Compound	Space group	Case	Functional	Result
ScAsSe2Te	R3m	-	r2SCAN+D3(BJ)	electron effective mass m* 0.16 m0
ordered InAs0.5Sb0.5(11-20) slab	P3m1	8.9 Å film	rSCAN	EA 3.9 eV